vdW-DF predicts that LaIrH₆ (R3̄m, no. 166) has a calculated max. energy gap near EF of 2.759 eV and a calculated occupied-unoccupied gap of 2.759 eV.
EV93 gives LaAuGa₂ (C2/m, no. 12) an average DOS within approximately ±0.4 eV of the Fermi level of 0.469 states/eV per atom.
hybrid DFT (HSE06) gives Sr₅CaSe₆ (P6̄2m, no. 189) a mass density of 4.359 g/cm3, an average distance from each atom to its closest neighbor of 3.087 angstrom, a lattice constant a of 7.418 angstrom, a c lattice constant of 7.610 angstrom, a mean Ca–neighbor distance (6 nearest neighbors) of 3.063 angstrom and a mean Sr–neighbor distance (6 nearest neighbors) of 3.132 angstrom.
HSE12 gives TaVCo (P4/nbm, no. 125) an atomic volume of 14 Å³ per atom.
hybrid DFT (HSE06) gives a neutral Cr vacancy in HCrO₂ (Cc, no. 9) (32-atom cell, from the pure elements) (remark: doubtful: it includes the strain energy of another functional's geometry) an energy of formation of 8.7 eV.
DFT (PBEsol) predicts that Cd₃Hg₂SeTe₄ (Imm2, no. 44) has an atomic volume of 33 Å³ per atom.
DFT (PBEsol) predicts that Zn₃HgSSe₃ (Pm, no. 6) has a mass density of 5.989 g/cm3, an average distance from each atom to its closest neighbor of 2.412 angstrom, a lattice constant a of 6.634 angstrom, a b-axis lattice constant of 4.000 angstrom, a c lattice constant of 6.956 angstrom and an interaxial angle β in the conventional cell of 90.00 degrees.
r2SCAN+D3(BJ)-ATM predicts that the neutral O self-interstitial in LiSr₂AgO₄ (P4/mmm, no. 123) (32-atom cell, from the pure elements) has an energy of formation of 0.8 eV.